Simulation summary

H-covered Ge(001)-2×1, reaction GaCl3(g) + H* → GaCl2* + HCl(g) (exchange with a surface group; the two bonds swap partners) at a surface Sn atom next to Ge, 2.56 nm² cell / r2SCAN+rVV10 / Ga–Sn distance for the bond formed in the reaction, in the product 2.58 Å